Within TASK on r2SCAN geometries, tin-doped P6₃mc InN with 1.39% substitution on the indium sublattice (4.5×10²⁰ dopant atoms/cm³) (periodic array of neutral dopants, at the undoped r2SCAN lattice, no spin-orbit coupling) (remark: not checked against measurements) is found to have a Fermi level relative to the conduction band minimum of 1.177 eV. In-site-doped In₂O₃ (Ia-3) with [Ta]/([Ta] + [In]) = 1.56% (4.8×10²⁰ cm⁻³) (periodic array of neutral dopants, site beside 6 O, at the undoped r2SCAN lattice, site symmetry 2, no spin-orbit coupling) was studied in r2SCAN (remark: not checked against measurements; another form is close in energy, and other methods may prefer it), where its Fermi level relative to the conduction band minimum equals 1.188 eV. Within TASK on r2SCAN geometries, substitutionally Cl-doped MgZnO₂ (Pmc21, 6.25% of O sites, 2.6×10²¹ cm⁻³) (ordered alloy, periodic array of neutral dopants, site beside 2 Mg and 2 Zn, at the undoped r2SCAN lattice, site symmetry m, no spin-orbit coupling) (remark: not checked against measurements; another form is close in energy, and other methods may prefer it) is found to have an electron Fermi energy (E_F − E_c) with the donors replaced by host atoms and their electrons compensated by jellium of 1.511 eV. Within LAK on r2SCAN geometries, heavily bismuth-doped ZnO (P63mc, 6.25% of the zinc replaced, 2.6×10²¹ dopant atoms/cm³) (periodic array of neutral dopants, at the undoped r2SCAN lattice, no spin-orbit coupling) (remark: not checked against measurements) is found to have an E_F − E_C (rigid-band approximation, undoped host at the same electron concentration) of 1.737 eV and a DOS(E_F) of the pristine host under equivalent rigid-band electron doping of 3.3e+21 per eV per cm³. Within TASK on r2SCAN geometries, substitutionally Ga-doped MgZnO₂ (Pmc21, 6.25% of Mg sites, 1.3×10²¹ cm⁻³) (ordered alloy, periodic array of neutral dopants, at the undoped r2SCAN lattice, no spin-orbit coupling) (remark: not checked against measurements) is found to have an E_F − E_C (rigid-band approximation, undoped host at the same electron concentration) of 1.021 eV and a DOS(E_F) of the pristine host under equivalent rigid-band electron doping of 2.3e+21 per eV per cm³. Within TASK on r2SCAN geometries, ZnSe:Al (F-43m, N_Al = 3.4×10²⁰ cm⁻³, 1.56% of Zn sites) (periodic array of neutral dopants, at the undoped r2SCAN lattice, no spin-orbit coupling) (remark: not checked against measurements) is found to have an electron Fermi energy (E_F − E_c) with the donors replaced by host atoms and their electrons compensated by jellium of 0.770 eV. MgZnO2 (Pmc21) with Si on 6.25% of the Zn sites (1.3×10²¹ cm⁻³) (ordered alloy, periodic array of neutral dopants, at the undoped r2SCAN lattice, no spin-orbit coupling) was studied in HSE06 on r2SCAN geometries (remark: not checked against measurements), where its electron Fermi energy (E_F − E_c) with the donors replaced by host atoms and their electrons compensated by jellium equals 1.690 eV. Within r2SCAN, α-Ga₂O₃ (R-3c) with 1.04 at.% of the O sublattice occupied by H (6.5×10^20 cm^-3) (periodic array of neutral dopants, at the undoped r2SCAN lattice, no spin-orbit coupling) (remark: not checked against measurements; the Fermi level is uncertain) is found to have a Fermi level relative to the conduction band minimum of 0.804 eV.